First-principles data

orthorhombic barium lanthanum copper telluride (BaLaCuTe₃) in Pnma, #62 | HSE06 with spin-orbit coupling where it matters, over all directions | me*: 0.48 m₀
triclinic Li₅Cu₆(P₂O₇)₄ in P1̄, #2 | r²SCAN+U | Λ50 (r2SCAN+U phonon BTE, 300 K): 14.9 nm | 4-phonon to total scattering rate ratio τ_4ph⁻¹/τ_tot⁻¹ for heat-carrying modes (phonon BTE, r2SCAN+U, 300 K): 15.0 %
orthorhombic yttrium aluminum oxide (Y₅Al₂O₂) in Imma, #74 | r2SCAN | clean-limit London penetration depth (r2SCAN, with any spin-orbit correction): 119 nm | r2SCAN superconducting coherence length in the clean limit, including any spin-orbit correction: 528 nm | λ⟨ω²⟩: 166 meV² | ω_log (r2SCAN, with any SOC correction): 10.7 meV
tetragonal AgCuHgSiS₄ in I4̄, #82 | Boltzmann equation in r²SCAN | wave-like tunneling fraction of the lattice thermal conductivity at room temperature calculated with r2SCAN: 18.03 % | κL anisotropy (max/min) at room temperature from the r²SCAN phonon BTE: 1.75 | minimum over directions of the lattice thermal conductivity κl at room temperature from r2SCAN Boltzmann transport: 0.52 W m⁻¹ K⁻¹ | mode-averaged phonon linewidth normalized by frequency at room temperature with the r2SCAN meta-GGA: 5.1 % | orientation-averaged phonon thermal conductivity at room temperature from r²SCAN Boltzmann transport calculations: 0.78 W m⁻¹ K⁻¹
orthorhombic intermetallic Nb₃Mo₃AlSn in Pmm2, #25, (100) surface | r²SCAN+rVV10 | surface energy γ: 2.66 J/m²
monoclinic aluminum tin chloride (Al₂SnCl₈) in C2/c, #15 | r²SCAN+rVV10 | bulk modulus B: 12 GPa
monoclinic Ag₂CdGeTe₃S in Cm, #8 | HSE06 | calculated band gap Eg: 0.68 eV
fluorite CdF2 in Fm-3m | HSE06 | calculated band gap Eg: 5.21 eV [measured: band gap 8.0 eV (approximate value)]
rhombohedral Zn₅Se₄S in R3m, #160 | strained cells' levels (r²SCAN, without spin-orbit coupling) | deformation potential E_def of the valence band: 2.2 eV
orthorhombic copper zinc fluoride (CuZn₂F₅) in Cmcm, #63 | r²SCAN0 | ΔEf: -2.31 eV/atom
Sc4O4SeS2 in Amm2 | r2SCAN | bulk modulus B: 116 GPa
rhombohedral intermetallic Li₃In₂ in R3̄m, #166 | phonons alone in r²SCAN, at 300 K | mean free path of conduction electrons at room temperature with the r2SCAN meta-GGA: 14.9 nm
Mg6GaGe2 in Immm | r2SCAN | mean atomic volume: 21.7 Å³/atom
monoclinic intermetallic PaZrTc₂ in P2₁/m, #11 | r2SCAN | calculated band gap Eg: 0.00 eV
monoclinic scandium titanium nitride (Sc₃Ti₂N₄) in C2/m, #12 | r2SCAN | calculated band gap Eg: 0.00 eV
orthorhombic calcium indium oxide (Ca₃In₄O₉) in Cmm2, #35 | Meep, on r²SCAN with the gap of HSE06 | ER of the wire-grid polarizer (WGP) at 193 nm: 10.2 dB | transmission of the wire grid at 193 nm: 52 %
β-FeSi₂, temperature: 600, doping: 19 | r2SCAN | electron Fermi-surface complexity factor (carrier density 10¹⁹ cm⁻³, T = 600 K): 1.6 | thermoelectric power factor (PF) anisotropy ratio, best/worst axis, with electron doping optimized for the best axis (T = 600 K): 2.6 | complexity factor at 600 K under 10¹⁹ cm⁻³ hole doping: 1.6 | best-to-worst-axis S²σ ratio at 600 K, at the hole concentration that maximizes the best-axis S²σ: 1.8
tetragonal magnesium zinc selenide (MgZn₃Se₄) in I4̄2m, #121 | DD-RSH-CAM with spin-orbit coupling | calculated difference between the lowest direct and fundamental band gaps (E_dir − Eg) in DD-RSH-CAM: 0.00 eV
tetragonal BeZnSi₂As₄ in I4̄, #82 | r2SCAN | r2SCAN Boltzmann-transport lattice thermal conductivity κl along the best-conducting direction at room temperature: 40.51 W m⁻¹ K⁻¹
monoclinic hafnium zirconium carbide (Hf₄ZrC₄) in C2/m, #12, (001) surface | r2SCAN | surface energy γ: 2.28 J/m²
tetragonal Zn₂PbSiAs₄ in I4̄, #82, temperature: 300, mass of: Pb, mass: 118.7 | Boltzmann equation in r²SCAN, with Pb's mass set to 118.7 | r2SCAN Boltzmann-transport lattice thermal conductivity κ_lat at room temperature, averaged over x, y and z, with the mass of one element artificially changed: 11.18 W m⁻¹ K⁻¹ | lattice thermal conductivity along the most conductive direction at room temperature (BTE, r2SCAN, atomic mass of one element changed): 11.44 W m⁻¹ K⁻¹ | lowest directional κL at room temperature (r2SCAN, phonon BTE, mass of one element altered): 10.68 W m⁻¹ K⁻¹ | κ_lat anisotropy ratio (max/min) at room temperature from the r2SCAN phonon BTE with mass substitution on a single element: 1.07 | mean phonon thermal conductivity of the isotopically pure crystal at room temperature from the Boltzmann transport equation in r2SCAN, with the mass of one element altered: 11.36 W m⁻¹ K⁻¹ | mean fractional linewidth ⟨Γ/ω⟩ at room temperature from the phonon BTE (r2SCAN, one element assigned a different mass): 0.79 %
orthorhombic intermetallic Cu₆Ag in Immm, #71, (107) surface | r2SCAN | electron work function: 4.46 eV
orthorhombic intermetallic HoPt in Pnma, #62, (101) surface | r2SCAN | electron work function: 2.75 eV
cubic yttrium palladium sulfide (YPd₃S₄) in Pm3̄n, #223 | r2SCAN | total magnetic moment per atom: 0.00 μ_B/atom
Ca3MgSi2O8 in Pmc21 | r²SCAN+U, of the electrons alone, at long wavelengths | n_max − n_min: 0.035 | RI: 1.687 [measured: Ca3MgSi2O8 (merwinite, P21/c): size of the birefringence 0.01 (at 589 nm), refractive index 1.712 (at 589 nm)]
tetragonal thallium gallium telluride (TlGaTe₂) in I4/mcm, #140 | strained cells' stresses (r²SCAN) | longitudinal elastic stiffness given to AMSET: 44 GPa
cubic scandium lead nitride (Sc₃PbN) in Pm3̄m, #221, without spin polarization | r²SCAN+rVV10 | bulk modulus B: 114 GPa
rhombohedral KZn₄Sb₃O₁₂ in R3, #146 | HSE06 | ΔEf: -1.55 eV/atom
tetragonal Ag₂MgGeS₄ in I4̄, #82 | r2SCAN | ρ_calc: 4.10 g/cc | E_compound − E_competing phases: 2 meV atom⁻¹ | atomization energy per atom: 3.53 eV/atom
orthorhombic MgB₂C₂ in Pnnm, #58 | r2SCAN | ΔEf: -0.22 eV/atom
AgCdGaTe3 in Cc, wavelength: 980, thickness: 1000, diameter: 20, bias: 1, gap: HSE06, bands: hse06 | AMSET (on HSE06's bands) | electron mobility (μe) in the PD: 979.1 cm2/V·s | μh (photodiode): 144.4 cm2/V·s
rhombohedral intermetallic YTi₂Fe₉ in R3̄m, #166 | r2SCAN | total magnetic moment per atom: 1.47 μ_B/atom